First-principles data

We ran vdW-DF3-opt1 on Au_Ti in CdI2-type TiTe2 (on 1 of 9 sublattice sites) and found that its N(E) within ~0.4 eV of EF is 0.553 states/eV per atom. When neutral V_Ga (site 2 of 5) in monoclinic Ga5 In1 P6 (Pm) (24-atom supercell, elemental reference states) is calculated with vdW-DF-C09 (remark: doubtful: it includes the strain energy of another functional's geometry), the E_f is 4.1 eV. When neutral V_Sn (next to 3 Ge and 1 Sn) in monoclinic Ge7 Si2 Sn3 (C2) (calculated in a cell of 36 atoms) is calculated with r2SCAN, the N(E) within ~0.4 eV of EF is 0.165 states/eV per atom. We ran r2SCAN+SOC on orthorhombic Ag1 Sc1 Se2(010) (P212121) (thickness t = 9.8 Å) and found that its E_vac − E_VBM is 5.9 eV. When rhombohedral Al2 Ga3 P3 Sb2 (R3m) is calculated with r2SCAN, the cell volume per atom is 24 Å3/atom. We ran HSEsol on the (110) surface of Hf5MnRh4 (P4/mmm) (9.0 Å film) and found that its work function Φ is 4.1 eV. We ran PBEsol on orthorhombic Cr3 Mn1 Ru1 V3 (Pmmm) and found that its mass per unit volume is 8.094 g/cc, its mean nearest-neighbour distance is 2.446 Å, its lattice parameter a is 2.876 Å, its b is 4.081 Å, its unit-cell edge length c is 8.127 Å and its V–neighbour distance averaged over the 8 closest atoms is 2.500 Å. When monoclinic As5 La6 P1(010) (C2/m) (thickness t = 12.9 Å) is calculated with r2SCAN, the specific surface energy is 1.2 J/m^2. When a neutral O interstitial in hexagonal LaH3O3 (P63/m) (28-atom cell, from the pure elements) is calculated with PBEsol, the E_f is 0.4 eV. When monoclinic Ga2 In3 Sn2(110) (C2/m) (thickness t = 9.1 Å) is calculated with PBEsol, the mean nearest-neighbour distance is 2.873 Å, the z_max − z_min of the slab's atomic positions is 7.144 Å and the shortest nearest-neighbor distance is 2.713 Å. We ran r2SCAN on a neutral Zn-on-La antisite (site 1 of 2) in LaZnAl (Imm2) (24-atom cell) (remark: doubtful: the average over energy may be far from the value at the Fermi level itself, and can even change the other way) and found that its N(E) within ~0.4 eV of EF is 0.464 states/eV per atom. We ran SG4 on BaPbCu4O4 (I-4m2) and found that its theoretical band gap is 1.4 eV. When Zr substituting for Ti in L12 TiCo3 (Pm-3m) (1 in 8) is calculated with PBEsol (remark: doubtful: the cells may be in different spin or electronic states, so their differences needn't come from the stated change), the N(E) within ~0.4 eV of EF is 1.263 states/eV per atom, the degree of spin polarisation around EF is -40.77 %, the total spin magnetic moment of the cell is 18.65 μ_B and the max. atomic spin moment ms is 0.964 μ_B. We ran r2SCAN+rVV10 on the (010) surface of BaAg5Zn2 (Immm) (11.4 Å film) (remark: doubtful) and found that its N(E) within ~0.2 eV of EF is 0.361 states/eV per atom. We ran PBEsol on tetragonal Co1 Pt2 W1 (I4/mmm) and found that its cell volume per atom is 14 Å3/atom. We ran PET-OMat-S (machine-learned potential) on monoclinic Ba12 Ca1 Mg1 Sr10 (C2/m) (remark: doubtful: the cell and its end members may not have kept one structure) and found that its ΔE_mix vs. Immm Ba6Sr5Ca and Immm Ba6Sr5Mg is 0.287 meV per atom.